Simulation summary

1. Ag1 Bi1 K2 (space group Cmcm, no. 63), uniaxially strained by -1.5% along [100]: PET-OMAD-S (machine-learned potential) E_strained − E_unstrained 0.806 meV per atom, tension-positive uniaxial stress -0.509 GPa
2. Ge2 Ru1 (space group Cmce, no. 64), (001) in-plane biaxial strain of +2%, no out-of-plane cell relaxation: PET-MAD-S 1.6 (machine-learned potential) E_strained − E_unstrained 11.76 meV per atom, mean biaxial stress (tension positive) 5.674 GPa
3. B4N3P (space group Pmm2), +3.6% uniaxial strain along [010], other dimensions held: PET-MAD-S 1.6 (machine-learned potential) E_strained − E_unstrained 17.70 meV per atom, tension-positive uniaxial stress 20.82 GPa
4. rutile (titanium(IV) oxide), (001) biaxial strain, ε = -1%: PBEsol E_strained − E_unstrained 2.435 meV per atom, mean biaxial stress (tension positive) -3.811 GPa
5. As1 Ga1 In3 P1 Sb2 (space group Pmm2, no. 25), uniaxially strained by -1% along [001]: PET-OMat-S (machine-learned potential) E_strained − E_unstrained 0.454 meV per atom, tension-positive uniaxial stress -0.456 GPa
6. Al1 N4 Sc3 (space group P4/mmm, no. 123), uniaxially strained by -2.4% along [110]: PBEsol E_strained − E_unstrained 7.756 meV per atom, tension-positive uniaxial stress -10.04 GPa
7. As1 I1 Nb1 (space group Cm, no. 8), uniaxially strained by -3% along [100]: PET-OMat-S (machine-learned potential) E_strained − E_unstrained 3.886 meV per atom, tension-positive uniaxial stress -1.300 GPa
8. Ag6 Ga1 Sn1 (space group Pmm2, no. 25), (001) biaxial strain, ε = +1.5%: PBEsol (remark: doubtful) E_strained − E_unstrained 3.262 meV per atom
9. Cd1 O8 W2 Zn1 (space group P2, no. 3), +1.6% strain along [100], no Poisson relaxation: r²SCAN E_strained − E_unstrained 1.779 meV per atom, tension-positive uniaxial stress 3.326 GPa
10. Nb2WMoS8 (space group Cm), -3% uniaxial strain along [001]: PBE+D3(BJ) E_strained − E_unstrained 10.54 meV per atom, tension-positive uniaxial stress -6.160 GPa
11. yttrium trichloride, ultrathin sheet, +0.75% in-plane biaxial strain: PBE E_strained − E_unstrained 0.202 meV per atom, mean in-plane 2D stress (positive = tensile) 0.181 N/m
12. Si2N2O (space group Cmc21), -3% biaxial strain in the (001) plane: PBE E_strained − E_unstrained 17.49 meV per atom, mean biaxial stress (tension positive) -7.796 GPa
13. As1 Ba2 Br2 Cs1 (space group P-6m2, no. 187), (0001) biaxial strain, ε = -0.75%: PBE E_strained − E_unstrained 0.662 meV per atom, mean biaxial stress (tension positive) -0.338 GPa
14. Nb1 O10 Ta3 (space group Pm, no. 6), (010) in-plane biaxial strain of -3.6%, no out-of-plane cell relaxation: PBE E_strained − E_unstrained 57.31 meV per atom, mean biaxial stress (tension positive) -13.54 GPa
15. Ni1 Pd1 Si2 (space group Pmm2, no. 25), uniaxially strained by -0.75% along [001]: PET-OMat-S (machine-learned potential) (remark: doubtful) E_strained − E_unstrained 0.401 meV per atom, tension-positive uniaxial stress -1.503 GPa
16. Co2 Ni2 Ru1 Si10 (space group R-3m, no. 166), (0001) biaxial strain, ε = -1%: SevenNet-0 (machine-learned potential) E_strained − E_unstrained 1.027 meV per atom, mean biaxial stress (tension positive) -1.240 GPa
17. Ge7 Si3 (space group R3m, no. 160), (11-20) biaxial strain, ε = +1%: PBE E_strained − E_unstrained 2.035 meV per atom, mean biaxial stress (tension positive) 1.574 GPa
18. Mo1 N2 O2 Ti1 (space group C2/m, no. 12), (010) biaxial strain, ε = -1%: PET-OMat-S (machine-learned potential) E_strained − E_unstrained 2.254 meV per atom, mean biaxial stress (tension positive) -2.940 GPa
19. Mg2Br3I (space group P3m1), +3% uniaxial strain along [11-20]: PBE+D3(BJ) E_strained − E_unstrained 3.665 meV per atom, tension-positive uniaxial stress 1.395 GPa
20. Eu1 Ga1 O3 (space group C2/m, no. 12), +1.6% strain along [100], no Poisson relaxation: PET-OMat-S (machine-learned potential) E_strained − E_unstrained 1.927 meV per atom, tension-positive uniaxial stress 2.610 GPa
21. Ir1 Li2 O6 Re1 (space group R3, no. 146), (0001) in-plane biaxial strain of +2%, no out-of-plane cell relaxation: SevenNet-0 (machine-learned potential) E_strained − E_unstrained 6.895 meV per atom, mean biaxial stress (tension positive) 5.164 GPa
22. MnCoNi2 (space group Pmmm), +1% biaxial strain in the (010) plane: MEAM (force field) E_strained − E_unstrained 1.396 meV per atom, mean biaxial stress (tension positive) 1.946 GPa
23. cuprite red copper oxide, (001) biaxial strain, ε = +0.8%: CHGNet 0.3.0 (machine-learned potential) E_strained − E_unstrained 0.112 meV per atom, mean biaxial stress (tension positive) 0.222 GPa
24. germanium disulphide, ultrathin sheet, -0.8% in-plane biaxial strain: PBEsol E_strained − E_unstrained 1.320 meV per atom, mean in-plane 2D stress (positive = tensile) -0.630 N/m
25. Cu4 Ga1 In3 O8 (space group P2/m, no. 10), uniaxially strained by +1% along [100]: PBEsol E_strained − E_unstrained 0.500 meV per atom, tension-positive uniaxial stress 1.417 GPa
26. Al3 As2 P1 (space group Imm2, no. 44), +2% strain along [100], no Poisson relaxation: revPBE E_strained − E_unstrained 3.635 meV per atom, tension-positive uniaxial stress 2.536 GPa
27. Ge5 Si3 (space group Pmm2, no. 25), +1.5% strain along [100], no Poisson relaxation: PBEsol E_strained − E_unstrained 2.357 meV per atom, tension-positive uniaxial stress 2.300 GPa
28. cubic perovskite lanthanum aluminium oxide, uniaxially strained by +1.5% along [110]: MACE-MPA-0 (machine-learned potential) E_strained − E_unstrained 2.425 meV per atom, tension-positive uniaxial stress 4.632 GPa
29. Ge1 Se4 Sn1, ultrathin sheet, +2.4% in-plane biaxial strain: PBE E_strained − E_unstrained 11.15 meV per atom, mean in-plane 2D stress (positive = tensile) 1.751 N/m
30. tetragonal barium metatitanate, (100) biaxial strain, ε = +2.4%: PBE (remark: doubtful: it includes the strain energy of another functional's geometry) E_strained − E_unstrained -4.680 meV per atom
31. rutile-type calcium dibromide, uniaxially strained by -1% along [110]: MACE-MPA-0 (machine-learned potential) E_strained − E_unstrained 0.439 meV per atom, tension-positive uniaxial stress -0.409 GPa
32. chalcopyrite BeGeP2, uniaxially strained by +1.5% along [001]: PBEsol E_strained − E_unstrained 1.516 meV per atom, tension-positive uniaxial stress 1.922 GPa